Simulation summary

Y2VO4(AsO4) (space group I-4m2) by r²SCAN -> bulk modulus K 139 GPa